stibnite (Sb2S3), W at an interstitial site by DD-RSH-CAM (remark: a lower state may be missing; spin-orbit coupling matters here, and is left out; less sure for a partly filled d or f shell; a charge may not be stable; this method missed its lab check) → (2−/4−) transition level above the valence band 1.55 eV, (2−/4−) transition level below the conduction band 0.27 eV
Sn replacing Au at the Σ7 (321)[-111] symmetrical tilt grain boundary in face-centred cubic Au, one Sn atom per 0.32 nm² of boundary, pulled along its normal at 0 K with the lateral lattice held, 44-site bicrystal 5.1 Å across at its narrowest with boundaries 12 Å apart by r²SCAN → mean in-plane stress at the peak normal stress, tension positive 7.5 GPa, boundary shear stress at the highest normal stress 0.2 GPa
w-AlN, Al-site Fe, charge +1, spin 2, about C3v symmetry by PBEsol on HSE06 geometries → summed spin population Σρ(Al) 0.17 electrons, summed spin population Σρ(Fe) 3.16 electrons, summed spin population Σρ(N) 0.67 electrons
MoP (space group P-6m2), free-standing 0.65 nm thick (11-20) film, 4 atomic layers, with 5.6 Cl atoms/nm² adsorbed in an ordered layer on the top face by RPBE on rescaled r²SCAN geometries (remark: not checked against measurements; the adsorbed atoms are so close that they probably repel and overlap) → adsorption energy per Cl atom relative to ½ Cl2 (negative = bound, no ZPE) -2.13 eV